[HSE06+D3] Ga2 Mg2 S2 Se3 (P3̄m1, no. 164), atomically thin sheet, 1-layer slab: electron affinity χ = 3.50 eV
[LDA] Mn2 Ni1 O8 (P3̄, no. 147), atomically thin sheet, 1-layer slab: electron affinity χ = 7.42 eV
[HSEsol] RbZnI3 (C2/m), (001) surface, 17.5 Å film: electron affinity χ = 2.36 eV
[r2SCAN] Ag1 Ga1 Te3 Zn1 (Cm, no. 8), (0 1 0)-oriented surface, 6.5 Å thick film: electron affinity χ = 4.00 eV
[r2SCAN+rVV10+SOC] 14H polytype of PbI₂, atomically thin sheet, 3 layers thick: electron affinity χ = 4.40 eV
[HSE06] Cd1 Rb1 Se2 Tl1 (C2/m, no. 12), (0 1 0)-oriented surface, 4.4 Å thick film: electron affinity χ = 1.60 eV
[rev-vdW-DF2] VNICl3 (P-1), sheet, 1 layer: electron affinity χ = 5.42 eV
[HSEsol] BeCd3S4 (I-42m), (100) surface, 11.2 Å film: electron affinity χ = 5.11 eV
[MS0] B1 Ga1 N1 P1 (P3m1, no. 156), (112̄0)-oriented surface, 6.4 Å thick film: electron affinity χ = 3.62 eV
[HSE06] Se2 Te1, Bi at the Te position in a sheet, 1/12 substitution (remark: doubtful: the cells may differ in a second way, such as a distortion that only some of them made, so their differences needn't come from the stated change): electron affinity χ = 4.17 eV
[r2SCAN] Cd1 Pb1 Se2 (P6₃mc, no. 186), (101̄0)-oriented surface, 3.7 Å thick film: electron affinity χ = 3.73 eV
[HISS] Cd1 Hg3 Te4 (R3m, no. 160), (112̄0)-oriented surface, 11.5 Å thick film: electron affinity χ = 4.18 eV
[LDA] Ag1 S1 Tl1 (Pnma, no. 62), (0 1 0)-oriented surface, 6.5 Å thick film: electron affinity χ = 4.32 eV
[HSE06] As1 Cu1 Ga2 Te2 (I4̄m2, no. 119), (1 0 0)-oriented surface, 4.2 Å thick film: electron affinity χ = 3.57 eV
[HISS+SOC] Ge1 K1 N1 O1 (Pca2₁, no. 29), (1 0 0)-oriented surface, 14.4 Å thick film: electron affinity χ = 1.55 eV
[HISS] LaS2 (Pnma), (100) surface, 8.0 Å film: electron affinity χ = 3.81 eV